Calculated properties

crystal; space group; theory; volume [Å³ per atom]
orthorhombic GeSi2O6; I212121; r2SCAN meta-GGA; 15.1
La2InSe4Cl; C2/m; r2SCAN+rVV10; 25.9
tetragonal NiSrSi2O6; I4; r2SCAN+U; 12.7
CaMnO3; Pm-3m; r2SCAN+rVV10; 10.2